{"compound": "amorphous In-Zn-O with In:Zn = 5:1", "system": "In atom (bonded to 5 O and 1 H; to 6 O without the defect; 2.29 Å from the defect) at an O vacancy holding two H (charge +2; as one H on metal and a hydroxyl; the missing O was bonded to 3 In; nearest metals In at 2.0 Å, In at 2.3 Å, In at 2.7 Å, Zn at 2.8 Å and In at 3.5 Å)", "method": "HSE06 on r²SCAN geometries", "remark": "such values missed their lab check, which had only other elements; a learned potential made the glass", "¹¹⁵In quadrupolar coupling constant C_Q [MHz]": -336}
{"compound": "amorphous In-Ga-O with In:Ga = 2:1", "system": "In atom (bonded to 5 O at 2.09 to 2.22 Å), defect-free, quenched sample 4", "method": "r²SCAN with semicore states", "remark": "such values missed their lab check, which had only other elements; a learned potential made the glass", "¹¹⁵In quadrupolar coupling constant C_Q [MHz]": 164}